{"formula": "HfO2 (amorphous, 6.7 surface OH per nm²)", "case": "N atom (bonded to 2 C) of intact adsorbed 1,2,4-triazole, adsorbate coverage of 0.84 per nm²", "xc": "PBEsol ΔSCF on r²SCAN+rVV10 geometries", "remark": "not checked against measurements; one small patch, and a learned potential made the glass", "core-level N 1s binding-energy shift (relative to N bonded to 2 C in gaseous triazole) [eV]": -0.93}
{"formula": "clean W(110) surface", "case": "surface W atom (bonded to 10 W, and to Cl of the adsorbate; level with the adsorbate-free surface's top heavy atom; one of 2 alike) beside reacted HCl (split into Cl (on W) and H (on W)), adsorbate coverage of 0.88 per nm²", "xc": "r²SCAN ΔSCF on r²SCAN+rVV10 geometries", "remark": "its lab check passed, but had no case like this; other products may be lower", "core-level W 4f7/2 binding energy (from the Fermi level, calibrated to one measured line) [eV]": 31.23, "core-level W 4f7/2 binding-energy shift (relative to the substrate's own line) [eV]": -0.16, "initial-state part of the W 4f7/2 shift (relative to the substrate's own line) [eV]": 0.00, "final-state (screening) part of the W 4f7/2 shift (relative to the substrate's own line) [eV]": -0.16}
{"formula": "amorphous multicomponent oxide with In, Ga and Zn cations in a mole ratio of 5:1:6", "case": "Zn atom (bonded to 4 O; 3.44 Å from the defect) at interstitial H (charge -1; as H on metal; nearest metals Zn at 1.7 Å, In at 2.0 Å, In at 2.6 Å, Zn at 3.0 Å and Ga at 3.1 Å)", "xc": "HSE06 on r²SCAN geometries", "remark": "such values missed their lab check; a learned potential made the glass; usually not the lowest form at this charge", "quadrupole coupling C_Q of ⁶⁷Zn [MHz]": -17.6}
{"formula": "isolated neutral Rh–Re atom pair", "case": "ΔE = E_pair − ΣE_atom, lowest electronic state identified", "xc": "scalar-relativistic PBE0", "remark": "not checked against measurements", "interaction energy (0.4 Å apart) [eV]": 7619.4, "interaction energy (0.45 Å apart) [eV]": 5277.8, "interaction energy (0.5 Å apart) [eV]": 3725.3, "interaction energy (0.6 Å apart) [eV]": 2002.4, "interaction energy (0.7 Å apart) [eV]": 1143.8, "interaction energy (0.8 Å apart) [eV]": 664.6}
{"formula": "clean (100)-oriented TiN surface", "case": "C atom (bonded to H and 2 C) of intact adsorbed acetylacetone (enol), adsorbate coverage of 0.86 per nm²", "xc": "RPBE ΔSCF on r²SCAN+rVV10 geometries", "remark": "not checked against measurements", "core-level C 1s binding-energy shift (relative to C bonded to H and 2 C in gaseous Hacac, after adding the adsorbate-free surface's work function) [eV]": -2.97}
{"formula": "amorphous InGaZnO4 with a low mass density of 4.75 g cm⁻³", "case": "O atom (bonded to 1 In, 1 Ga and 1 Zn; 3.22 Å from the defect) at an O vacancy holding one H (charge -1; as H on metal; the missing O was bonded to 1 In and 2 Ga; nearest metals Ga at 1.6 Å, Ga at 1.8 Å, In at 2.3 Å, Zn at 3.2 Å and Zn at 3.2 Å)", "xc": "HSE06 on r²SCAN geometries", "remark": "such values missed their lab check; a learned potential made the glass; metals trap two of the electrons, and in HSE06 such forms are almost never as stable as charge +1", "quadrupole coupling C_Q of ¹⁷O [MHz]": 5.04}
{"formula": "cubic diamond (C)", "case": "C_i center, charge +1, spin 1/2, about D2 symmetry, nucleus: C with 4 C at 1.55 to 1.58 Å, 2.57 Å from the atom with the most spin, mean of 4 alike", "xc": "r²SCAN on HSE06 geometries", "net spin on the atom (in its Voronoi cell) [electrons]": 0.005}
{"formula": "antipolar orthorhombic (Pbca) ZrO2 with Mn on 9.38% of the cation sites and compensating vacancies on 4.69% of the O sites", "case": "stress-free, one quasi-random Zr29Mn3O61 cell", "xc": "r²SCAN+rVV10", "volume per cation site [Å³]": 33.70, "net spin moment of the cell (from a start with parallel spins) [μB]": 15}
{"formula": "amorphous Ga-Zn oxide (Ga:Zn = 1:2)", "case": "Ga atom (bonded to 4 O; 3.12 Å from the defect) at an O vacancy (charge +2; the missing O was bonded to 1 Ga and 2 Zn; nearest metals Zn at 2.5 Å, Zn at 2.5 Å, Ga at 2.9 Å, Ga at 3.1 Å and Ga at 3.4 Å)", "xc": "r2SCAN meta-GGA", "remark": "such values missed their lab check; a learned potential made the glass; includes a lasting rearrangement of the glass", "quadrupole coupling C_Q of ⁷¹Ga [MHz]": 24.5, "field-gradient asymmetry η": 0.69}
{"formula": "Ni_4 on single-layer WS2", "case": "lowest-energy isomer identified, without surface reaction", "xc": "HSE06+D3(BJ)//r²SCAN+rVV10", "remark": "the same calculation in r2SCAN+rVV10 missed its lab check", "binding energy per atom against free atoms (positive if bound) [eV]": 2.32, "energy to split into adsorbed clusters of 2 and 2 atoms [eV]": 0.42}
{"formula": "C at the Σ13 (431)[-111] symmetric tilt grain boundary in bcc Mo", "case": "interstitial, 3.95 solute atoms per nm²", "xc": "r²SCAN + Landauer transport", "remark": "this method missed its lab check on pure metals' clean boundaries; the solute changed the boundary's structure; may not be converged", "specific resistance added to the clean boundary's [fΩ m²]": 0.042, "specific resistance [fΩ m²]": 0.853, "mean electron reflection probability [%]": 50.2, "Landauer conductance per area [×10¹⁵ S/m²]": 0.5884}
{"formula": "amorphous multicomponent oxide with In, Ga and Zn cations in a mole ratio of 2:2:1", "case": "O atom (bonded to 2 In and 1 Ga; 3.17 Å from the defect) at interstitial H (charge -1; as H on metal; nearest metals In at 1.9 Å, In at 2.0 Å, In at 2.8 Å, In at 3.1 Å and In at 3.4 Å)", "xc": "r2SCAN meta-GGA", "remark": "such values missed their lab check; a learned potential made the glass; usually not the lowest form at this charge", "quadrupole coupling C_Q of ¹⁷O [MHz]": 3.37, "field-gradient asymmetry η": 0.43}
{"formula": "gas-phase dissociation Rh(NMe2) → Rh + NMe2", "xc": "B2GP-PLYP-D3(BJ)//ωB97X-D3(BJ)", "remark": "not checked against measurements; a ground state's spin is unsure; an atom's spin-orbit lowering may be too small", "bond dissociation energy at 0 K [eV]": 2.20}
{"formula": "4H-SiC", "case": "Li_Si center, lattice site of multiplicity 2 and Wyckoff letter a, bonded to 4 C, bond lengths averaging 1.88 Å", "xc": "DD-RSH-CAM", "remark": "a charge may not be stable", "transition level above valence band (+1/0) [eV]": 0.40, "transition level below conduction band (+1/0) [eV]": 2.94, "transition level above valence band (0/-1) [eV]": 1.28, "transition level below conduction band (0/-1) [eV]": 2.05, "transition level above valence band (-1/-2) [eV]": 1.67, "transition level below conduction band (-1/-2) [eV]": 1.66}
{"formula": "diamond cubic Si", "sg": "Fd-3m", "case": "interstitial W, neutral", "xc": "HSE06 (partly with r²SCAN force constants) + T-matrix and Boltzmann transport", "remark": "the same calculation in r2SCAN missed its lab check; from a small supercell, whose images affect the defect strongly", "lattice thermal conductivity at 300 K (1e17 defects/cm³) [W/(m K)]": 172, "lattice thermal conductivity at 300 K (1e18 defects/cm³) [W/(m K)]": 162, "lattice thermal conductivity at 300 K (1e19 defects/cm³) [W/(m K)]": 116, "lattice thermal conductivity at 300 K (1e20 defects/cm³) [W/(m K)]": 48.7}
{"formula": "Si–O bond cleavage in Si(OSiH3)F2-OSiH3 (a cluster model of SiO2) by aqueous F⁻ in the presence of NH4⁺", "case": "associative reaction path, 1 M etchant as a preformed complex, 3 added explicit waters", "xc": "PBE0-D3(BJ)/SMD//B3LYP-D4", "remark": "this method missed its lab check", "Gibbs energy of the fourth intermediate relative to the separated reactants (adduct, 25 °C) [kJ/mol]": 42.2, "Gibbs energy of the product complex relative to the separated reactants (25 °C) [kJ/mol]": 4.8}
{"formula": "non-crystalline HfF4", "case": "reaction HfI2* + F* + SiI4(g) → HfI3* + SiFI3(g) at a top Hf atom (originally bonded to 6 F), surface area of 1.39 nm² per cell", "xc": "r²SCAN+rVV10", "remark": "not checked against measurements; a state may be metastable; one site of one small amorphous model", "reaction energy of the ligand's uptake [eV]": 0.06}
{"formula": "O atom loss from gas-phase MoOF2⁻ to give MoF2⁻", "xc": "ωB97M-V//ωB97X-D3(BJ)", "remark": "not checked against measurements; a ground state's spin is unsure", "dissociation energy at 0 K [eV]": 7.08}
{"formula": "polar orthorhombic (Pca21) Hf0.5Zr0.5O2 with Gd on 6.25% of the cation sites and F on 3.12% of the anion sites", "case": "stress-free, one quasi-random Hf15Zr15Gd2O62F2 cell, uniform polarization reversal through the tetragonal structure", "xc": "HSE06 on r²SCAN+rVV10 geometries", "remark": "4f levels left out", "computed band gap (at the transition state) [eV]": 5.96}
{"formula": "Mg+Mo co-substituted AlN in the zinc blende structure (cation site fractions: Mg 12.5%, Mo 4.17%)", "case": "stress-free, Al40Mg6Mo2N48 SQS supercell, one configuration", "xc": "r²SCAN+rVV10", "effective coordination number of Al": 3.9, "mean bond length of Al [Å]": 1.891, "effective coordination number of Mg": 3.8, "mean bond length of Mg [Å]": 2.031, "effective coordination number of Mo": 3.9, "mean bond length of Mo [Å]": 1.864}
{"formula": "bare Ru(0001) surface", "case": "ordered monolayer of the thiol C7H8S (R-SH → RS* + ½ H2, R = benzyl), grafting density 3.17 molecules/nm², 1 per simulation cell", "xc": "rev-vdW-DF2", "remark": "this kind of calculation missed its lab check", "monolayer thickness (from the uncoated surface's top atom to the molecules', not counting H) [Å]": 6.0}
{"formula": "MoSi2 (molybdenum silicide)", "sg": "I4/mmm", "case": "Ti_i center", "xc": "r2SCAN meta-GGA", "magnetic moment of Ti [μB]": 0.0, "relaxation volume [Å³]": 24.4, "shortest Ti-Si distance [Å]": 2.33, "shortest Ti-Mo distance [Å]": 2.44}
{"formula": "rutile GeO2", "case": "As_Ge center, charge +1, atom: O with 1 As at 1.83 Å and 2 Ge at 1.91 to 1.97 Å, 1.8 Å from the defect", "xc": "PBEsol ΔSCF on r²SCAN geometries", "remark": "such values missed their lab check", "core-level O 1s binding-energy shift (relative to the perfect crystal) [eV]": 0.68}
{"formula": "*Rh(CH2CHCH2)3 → *Rh(CH2CHCH2)2(CH2CHCH) + *H on the Al/Rh-terminated RhAl(110) facet", "xc": "optB88-vdW//rev-vdW-DF2", "remark": "the same calculation in rev-vdW-DF2 missed its lab check; the barrier may be too low, as DFT didn't follow the whole path", "activation barrier from the adsorbed reactant [eV]": 0.61, "energy of the transition state relative to the gas-phase reactant [eV]": -0.21}
{"formula": "short-circuited Re(0001)/HfO2(001)/Re(0001) capacitor with a polar Pca2_1 film", "case": "8 cation planes thick, hcp Re strained to fit the film, abrupt single-domain model, polarization counted from cubic fluorite, at the interface that the polarization points away from", "xc": "r²SCAN+rVV10", "remark": "not checked against measurements; the electrode is strained by up to 5.3%", "distance from the film's outermost cations to the electrode's first plane [Å]": 2.80, "buckling of the electrode's first plane [Å]": 0.12, "Bader charge of the nearer half of the electrode [e/nm²]": 3.05, "mean Bader charge of the film's outermost O [e]": -1.21, "greatest height of the film's O beyond its outermost cations [Å]": 1.37}
{"formula": "isolated neutral B–La atom pair", "case": "lowest-energy state found, zero impact parameter, as a function of c.m. collision energy", "xc": "scalar-relativistic Hartree-Fock", "remark": "not checked against measurements", "distance of closest approach (at 1000 eV) [Å]": 0.4159, "distance of closest approach (at 3000 eV) [Å]": 0.2615}
{"formula": "gas-phase ion-pair formation e⁻ + SiMe(OEt) → SiMe⁺ + OEt⁻ + e⁻", "xc": "PBE0-D3(BJ)//ωB97X-D3(BJ)", "remark": "not checked against measurements", "thermochemical threshold energy at 0 K [eV]": 10.09}
{"formula": "gaseous In(OMe)3⁻", "case": "doublet, anion of: trimethoxoindium", "xc": "ωB97X-D3(BJ)", "zero-point energy [eV]": 3.302}
{"formula": "the reaction MoO2Cl2* + SiI3* → MoO2Cl* + SiClI3* on Si-terminated Mo3Si(110)", "xc": "optB88-vdW//rev-vdW-DF2", "remark": "the same calculation in rev-vdW-DF2 missed its lab check; close to its periodic image, so may depend on the cell's size; further bonds break past the saddle", "activation barrier from the separately adsorbed reactants [eV]": 0.77}
{"formula": "gas-phase protolysis Ni(CH2CHCH2)Cp + HCOOH → Ni(HCOO)Cp + CH3CHCH2", "xc": "ωB97M-V//ωB97X-D3(BJ)", "remark": "this method missed its lab check on activation energies", "activation enthalpy at 298 K (from separated reactants, triplet path) [kJ/mol]": 29.8}
{"formula": "gas-phase reaction WCl5 + SiF(OH)(OSiH3)2 → W(OSiF(OSiH3)2)Cl4 + HCl", "case": "second reactant: a molecular model of a silanol beside a fluoride; surface modeled: silica", "xc": "ωB97X-D3(BJ)", "activation entropy at 298 K and 1 bar (from separated reactants, doublet path) [J/(mol K)]": -220.4, "zero-point contribution to the activation enthalpy (from separated reactants, doublet path) [kJ/mol]": -6.2}
{"formula": "gaseous IrO3⁺", "case": "singlet, cation of: iridium trioxide", "xc": "ωB97X-D3(BJ)", "Ir-O distance (center to ligand) [Å]": 1.660, "O-Ir-O angle [degrees]": 120}